DFT results

Formula	Case	Method	Remark	Reaction energy of ligand uptake [eV]
amorphous AlF3	reaction Al* + F* + HCOOH(g) → Al(HCOO)* + HF(g) at a top Al atom (originally bonded to 5 F), 1.39 nm² cell	RPBE//r2SCAN+rVV10	not checked against measurements; one site of one small amorphous model	-0.13
clean surface of amorphous Al2O3	reaction Al(OCH3)2* + CH3OH(g) → Al(OCH3)3* + H* (on O) at a top Al atom (originally bonded to 3 O), 1.11 nm² surface cell	HSE06-D3(BJ)//r2SCAN+rVV10	not checked against measurements; one patch of a glass that a learned potential made	-0.86